First-principles data

Q: What does r2SCAN+rVV10//rev-vdW-DF2 give for MoCp adsorbed on Mo(110) (remark: the same calculation in rev-vdW-DF2 missed its lab check)?
A: The formation energy relative to Mo(s), CH4(g) and H2(g) is 5.26 eV.

Q: What does rev-vdW-DF2 give for Ru(10-11)-adsorbed Ru(CH2C(CH)CH2)(CO)3 (remark: this method missed its lab check)?
A: The formation energy relative to Ru(s), CH4(g), H2O(g) and H2(g) is 5.90 eV.

Q: What does HSE06 (relaxed in HSE06) give for N on O's site in amorphous InGaZnO4 (at an O site originally bonded to Zn at 1.91 Å, In at 2.09 Å, In at 2.18 Å, In at 2.27 Å, Fermi level at the conduction band minimum, against ½N2 and ½O2) (remark: a learned potential made the glass; not checked against measurements, and a related check on crystals missed; one site in one model)?
A: The E_f (q = +1) is 6.62 eV, the E_f (q = 0) is 4.85 eV and the E_f (q = -1) is 3.60 eV.

Task: estimate the r2SCAN+rVV10//rev-vdW-DF2 result for cyclo[C(CH3)CH2CH2CHCH] adsorbed on Sc/Si-terminated ScSi(010) (axes c < a < b) (remark: the same calculation in rev-vdW-DF2 missed its lab check; the program warned about an electronic state).
Answer: E_f (vs. CH4(g), H2(g)) 5.23 eV

Task: estimate the RPBE//rev-vdW-DF2 result for the CHNH2/Rh(111) adsorption system (remark: the same calculation in rev-vdW-DF2 missed its lab check).
Answer: formation energy (gas-phase references: CH4, NH3, H2) 1.47 eV

Q: What does rev-vdW-DF2 give for CH3CH adsorbed on Si-terminated MnP-type RhSi(011) (axes b < a < c) (remark: this method missed its lab check)?
A: The E_f (vs. CH4(g), H2(g)) is 1.43 eV.

Q: What does HSE06 give for missing N atom near the interface of a SiO2 film on GaN(1-100) (1.8 Å into the GaN from interface 2, at a site bonded to 4 Ga, Fermi level at the VBM of GaN, against N2 molecules) (remark: one site in one model; not converged with the cell's size; not checked against measurements)?
A: The E_f (q = -2) is 11.38 eV.

Task: estimate the rev-vdW-DF2 result for the CH2C(O)O/Ir(211) adsorption system (remark: this method missed its lab check).
Answer: formation energy (gas-phase references: CH4, H2O, H2) 1.74 eV

Task: estimate the r2SCAN+rVV10//rev-vdW-DF2 result for CH2CHCH on Si-terminated tetragonal MoSi2(112) (remark: the same calculation in rev-vdW-DF2 missed its lab check).
Answer: E_f (vs. CH4(g), H2(g)) 2.55 eV

Task: estimate the rev-vdW-DF2 result for the CH3CH(CH2)OH/W(110) adsorption system (remark: this method missed its lab check).
Answer: formation energy (gas-phase references: CH4, H2O, H2) 1.26 eV

Task: estimate the r2SCAN+rVV10//rev-vdW-DF2 result for the SiHCl2/TiSi(210) adsorption system (Si-terminated surface, crystal axes chosen so that b < c < a) (remark: the same calculation in rev-vdW-DF2 missed its lab check).
Answer: formation energy (gas-phase references: HCl, SiH4, H2) -3.01 eV

Q: What does HSE06 (relaxed in HSE06) give for substitutional N on the O site in amorphous In-Zn-O (In:Zn = 1:2) (at an O site originally bonded to Zn at 1.93 Å, Zn at 2.07 Å, Zn at 2.07 Å, Zn at 2.15 Å, Zn at 2.16 Å, Fermi level at the conduction band minimum, against ½N2 and ½O2) (remark: a learned potential made the glass; not checked against measurements, and a related check on crystals missed; one site in one model)?
A: The E_f (q = +1) is 5.04 eV, the E_f (q = 0) is 4.45 eV and the E_f (q = -1) is 3.61 eV.